Computed values

Compound	Case	Functional	Work function [eV]
NbWS<sub>4</sub>	2D sheet	WC	5.93